First-principles data

When a surface Hf atom (bonded to 6 O, and to Cl of the adsorbate; 3.1 Å below the adsorbate-free surface's top heavy atom) beside the adsorbed product of the step O-H* + TaCl5 → O-TaCl4* + HCl on amorphous HfO2 with 6.7 OH per nm² (coverage 0.84 per nm²) is calculated with HSE06 ΔSCF on r2SCAN+rVV10 geometries (remark: its lab check passed, but had no case like this; one small patch, and a learned potential made the glass; the product may have lower forms; less sure for a transition metal in a compound), the Hf 4f7/2 binding energy shift relative to the substrate peak is 0.58 eV.